Q: What does HSE give for Ga on Mg's site next to interstitial H in MgO (Fm-3m) (charge -1, spin 1/2, about C3v symmetry, nucleus: Mg with 6 O at 1.94 to 2.13 Å, 4.21 Å from the atom with the most spin, mean of 3 alike) (remark: this charge is never the stable one; the isotropic part lacks core polarization)?
A: The isotropic ²⁵Mg hyperfine coupling a is -2.75 MHz and the axial ²⁵Mg hyperfine coupling b (A∥ = a + 2b) is -0.15 MHz.

Q: What does HSE give for a defect pair of Mg substituting for B and Be substituting for B (MgB–BeB) in cubic BN (charge -1, spin 1/2, about Cs symmetry, nucleus: Mg with 4 N at 1.82 to 1.85 Å, part of the defect, 1.85 Å from the atom with the most spin) (remark: the isotropic part lacks core polarization)?
A: The isotropic ²⁵Mg hyperfine coupling a is 0.55 MHz and the axial ²⁵Mg hyperfine coupling b (A∥ = a + 2b) is -4.09 MHz.